[HSE06] diamond-cubic Ge, C_{Ge}–Va_{Ge} center, at the measured lattice, charge -1, spin 1/2, about Cs symmetry, nucleus: Ge with 4 Ge at 2.44 to 2.48 Å, 3.55 Å from the atom with the most spin (remark: sensitive to the k-mesh; the isotropic part lacks core polarization): ⁷³Ge principal hyperfine coupling constant of smallest magnitude = -11.0 MHz, ⁷³Ge hyperfine principal value A2 (ordered by magnitude) = -11.2 MHz, principal ⁷³Ge HFCC of greatest magnitude = -19.3 MHz